At the r2SCAN with spin–orbit coupling level, conduction electrons in cubic Ba2 Hf1 O6 Pt1 (Fm-3m) shows a Seebeck coefficient at room temperature and a carrier concentration of 1e+18 cm⁻³ of -644 uV/K, a Seebeck coefficient at room temperature and a carrier concentration of 1e+19 cm⁻³ of -445 uV/K, a Seebeck coefficient at room temperature and a carrier concentration of 1e+20 cm⁻³ of -248 uV/K and a Seebeck coefficient at room temperature and a carrier concentration of 1e+21 cm⁻³ of -81 uV/K.
According to r2SCAN, tetragonal Be2 Ho2 O7 Si1 (P-42<sub>1</sub>m) (for T = 300 K) has a frequency at which the normalised accumulated lattice thermal conductivity reaches 50% of 54 cm⁻¹ and a frequency at which the normalised accumulated lattice thermal conductivity reaches 90% of 183 cm⁻¹.